DFT results

[r2SCAN+rVV10] dried a-SiO2 with strained, exposed Si atoms and 1.4 free OH groups per nm², Cl atom (in AlCl2; bonded to Al) of reacted AlCl3 (split into AlCl2 (on O) and Cl (on Si)), surface coverage 0.69 nm⁻² (remark: one small patch, and a learned potential made the glass; the surface is metastable, as it has a lower form; other products may be lower): d(Cl–Al) = 2.11 angstrom, height h above the top non-H atom of the adsorbate-free slab = 1.1 angstrom
[r2SCAN+rVV10] amorphous InGaZnO4 with 6.9 OH per nm², Cl atom (bonded to Al, and to Ga of the surface) of intact adsorbed AlCl3, coverage 0.86 per nm² (remark: one small patch, and a learned potential made the glass; the surface is metastable, as it has a lower form; a bond of the surface opens): d(Cl–Al) = 2.21 angstrom, interatomic distance of the Cl-Ga bond (adsorbate to substrate) = 2.58 angstrom, height h above the top non-H atom of the adsorbate-free slab = 0.5 angstrom
[r2SCAN+rVV10] bare, unpassivated amorphous Al2O3, Cl atom (bonded to Al of the surface; one of 2 alike) of reacted SiCl4 (split into Cl2Si (on O) and 2 × Cl (on Al)), surface coverage 0.90 nm⁻² (remark: one small patch, and a learned potential made the glass; other products may be lower): interatomic distance of the Cl-Al bond (adsorbate to substrate) = 2.20 angstrom, height h above the top non-H atom of the adsorbate-free slab = 0.5 angstrom
[r2SCAN+rVV10] bare (110) face of RuAl, Cl atom (bonded to Al and 2 Ru of the surface) of reacted HfCl4 (split into Cl3Hf (on Al and Ru) and Cl (on Al and Ru)), surface coverage 1.00 nm⁻² (remark: other products may be lower): interatomic distance of the Cl-Al bond (adsorbate to substrate) = 2.40 angstrom, shortest Cl–Ru_surf bond distance = 2.48 angstrom, longest Cl–Ru(surf) bond length = 2.49 angstrom, height h above the top non-H atom of the adsorbate-free slab = 1.9 angstrom